First-principles data

## Ir2NbGa (#139)
r2SCAN meta-GGA results
transport spin polarization (negative if minority spins dominate): 0.0 %